{"compound": "ordered Al₀.₅Ga₀.₅F₃", "space_group": "R3̄", "method": "PET-MAD-S 1.6 (machine-learned potential)", "excess enthalpy over a mechanical mixture of R3̄c GaF₃ and R3̄c AlF₃ [meV/atom]": 4.998}